Compound, Symmetry, Method, Remark, Result
KTlSSe, "I212121, No. 24", BLYP, doubtful: it relaxed to a cell whose proportions differ from the given one's by over 8%, direction-averaged hole mass m_h (harmonic mean) 0.858 m_0
CuFeI4, I-4, MACE-MPA-0 (machine-learned potential), not the ground state; without LO-TO splitting, highest phonon wavenumber at q = 0 (without LO–TO splitting) 199 1/cm